tetragonal Al$_{2}$GeS in I$\bar{4}$2d, (110) surface plane, 9.9-Å-thick slab | DFT-r2SCAN | mean nearest-neighbour distance 2.383 Å | film thickness measured between the outermost atomic centers 8.763 Å | shortest interatomic distance d$_{min}$ 2.312 Å
orthorhombic InCu$_{3}$O$_{2}$ in Cmce, (110) surface plane, 11.4-Å-thick slab | GAM | calculated energy band gap 0.52 eV
rhombohedral Cd$_{2}$ZnS$_{2}$Se in R3 | DFT-HSE06 | calculated max. energy gap near E$_{F}$ 1.943 eV | calculated energy gap between occupied and unoccupied states 1.943 eV
hexagonal ScMoC$_{2}$ in P6$_{3}$/mmc, (11$\bar{2}$0) surface plane, 7.8-Å-thick slab | DFT (LDA) | calculated energy band gap 0.00 eV
tetragonal V$_{3}$Cu$_{2}$ in I4/mmm, (001) surface plane, 20.6-Å-thick slab | BLYP (remark: doubtful: it includes the strain energy of another functional's geometry) | γ$_{surf}$ 1.60 J/m^2
tetragonal Zr$_{2}$Nb$_{2}$Pd in I4/mmm | DFT-PBEsol | lowest zone-center optical phonon frequency (negative if imaginary) 87.18 cm-1
Cu2AuMg in P4/mmm, neutral interstitial N (N_i), 32-atom host supercell | DFT-r2SCAN | electronic density of states near the Fermi level (within about 0.4 eV) 0.305 states/eV per atom
monoclinic ScAgSn$_{2}$Se$_{4}$ in P2/m, Sn$_\text{Sc}^{0}$ center, calculated in a cell of 32 atoms | DFT-r2SCAN | mean outward relaxation of the nearest neighbours around the defect 0.175 Å | displacement d$_{max}$ of the most displaced host atom 0.187 Å
AlB2PAs2 in Imm2 | DFT-PBEsol | shear modulus (VRH average) 82.63 GPa | Hill-averaged Young's modulus 200.3 GPa | VRH Poisson's ratio 0.212 | longitudinal sound speed in the polycrystalline material 7.458 km s⁻¹ | shear sound speed (polycrystalline) 4.507 km s⁻¹ | Debye temperature (elastic) 593.5 K
orthorhombic SnGa$_{4}$O$_{7}$ in Pmn2$_{1}$ | DFT-r2SCAN | lattice parameter a 12.95 Å | lattice parameter b 5.328 Å | unit-cell parameter c 5.064 Å
rhombohedral InGa$_{4}$Al$_{2}$P$_{7}$ in R3m, V$_\text{P}^{0}$ center (site 1 of 7), 42-atom supercell, referenced to the pure elements | DFT-HSE06 (remark: doubtful: it includes the strain energy of another functional's geometry) | ΔE$_{f}$ 3.69 eV
monoclinic Sr$_{3}$Ag$_{8}$In$_{3}$ in C2/m, V$_\text{In}^{0}$ center (next to 4 Ag and 4 In), 28-atom supercell, referenced to the pure elements | PET-MAD-S 1.6 (machine-learned potential) | ΔE$_{f}$ 1.12 eV
wurtzite InN in P63mc, Mn substituting for In, 6.25% Mn | HSEsol | calculated energy gap between occupied and unoccupied states 0.485 eV | total spin moment m$_{s}$ of the cell 4 μ_B | max. atomic spin moment m$_{s}$ 3.544 μ_B
tetragonal Li$_{2}$YLuS$_{4}$ in I$\bar{4}$m2 | DFT-r2SCAN | CBM effective mass 0.38 m0
monoclinic Y$_{3}$Cu$_{4}$Si$_{4}$ in C2/m, Co$_\text{Cu}$ center, 1-in-12 replacement | DFT-HSE06 (remark: doubtful) | total spin moment m$_{s}$ of the cell 1.956 μ_B | max. atomic spin moment m$_{s}$ 1.902 μ_B
rhombohedral Ti$_{3}$Pd$_{4}$ in R$\bar{3}$, Cu$_\text{Pd}$ center (8-fold site), 1-in-16 replacement | HISS | electronic density of states near the Fermi level (within about 0.4 eV) 0.495 states/eV per atom
orthorhombic In$_{4}$Al$_{3}$Sb$_{7}$ in Imm2, V$_\text{In}^{0}$ center (site 2 of 2), 28-atom supercell, referenced to the pure elements | DFT-HSE06 (remark: doubtful: it includes the strain energy of another functional's geometry) | ΔE$_{f}$ 3.38 eV
tetragonal V$_{5}$GaAl$_{2}$ in I4/mmm | DFT-HSE06 | calculated energy band gap 0.00 eV
orthorhombic Pb$_{5}$SSe$_{4}$ in Immm | DFT-HSE06 | atomic volume 28.8 Å3/atom
monoclinic KNaNb$_{2}$O$_{6}$ in Pm, Sr$_\text{K}$ center, 1-in-4 replacement | r2SCAN+rVV10 (remark: doubtful) | substitutional energy -2.41 eV
orthorhombic SnGe$_{11}$ in Pmm2, Sn$_\text{Ge}^{0}$ center (site 5 of 7), calculated in a cell of 24 atoms | GFN1-xTB (tight binding) | electronic density of states near the Fermi level (within about 0.4 eV) 0.072 states/eV per atom
monoclinic Na$_{3}$ScF$_{6}$, (001) surface plane, 8.1-Å-thick slab | DFT-HSE06 | mean nearest-neighbour distance 2.074 Å | film thickness measured between the outermost atomic centers 7.854 Å | shortest interatomic distance d$_{min}$ 1.964 Å
CaRuPd2Ga4 in R-3m, neutral Ca vacancy, 32-atom cell, from the pure elements | DFT-r2SCAN | ΔE$_{f}$ 3.14 eV
orthorhombic PtAg$_{2}$Cu$_{3}$ in Pmmm, (110) surface plane, 4.4-Å-thick slab | SevenNet-0 (machine-learned potential) | γ$_{surf}$ 1.07 J/m^2
dhcp FeH in P63/mmc, (11-20) surface, 3.9 Å film | DFT-HSE06 | magnetization M 1.47 Bohr magnetons per atom
monoclinic SnGe$_{2}$Si$_{2}$C in Cm | PET-OMAD-S (machine-learned potential) | shear modulus (VRH average) 41.25 GPa | Hill-averaged Young's modulus 107.5 GPa | maximum phonon frequency at Γ (simulation cell) 599.7 cm-1 | VRH Poisson's ratio 0.303 | estimated Vickers hardness (empirical correlation) 6.229 GPa | longitudinal sound speed in the polycrystalline material 5.461 km s⁻¹
orthorhombic Y$_{2}$AgNi$_{3}$Ge$_{4}$ in C222, La$_\text{Y}$ center, 1-in-6 replacement | DFT-HSE06 | electronic density of states near the Fermi level (within about 0.4 eV) 0.338 states/eV per atom
rhombohedral Be$_{3}$ZnTeS$_{3}$ in R3m | DFT-r2SCAN | CBM effective mass 0.35 m0
tetragonal Zr$_{2}$Rh$_{2}$SbAs in P$\bar{4}$m2 | DD-r2SCANH | calculated energy band gap 1.49 eV
monoclinic NbSn$_{2}$PtS$_{8}$ in P2/m | rVV10 | heat of formation -0.59 eV atom⁻¹
orthorhombic In$_{2}$Al$_{2}$GaP$_{3}$S$_{3}$ in Pmm2 | DFT-r2SCAN (remark: doubtful) | CBM effective mass 0.27 m0
Li4SSe in P4/mmm, (101) surface, 6.7 Å film | DFT (LDA) | valence band maximum below the vacuum level 4.80 eV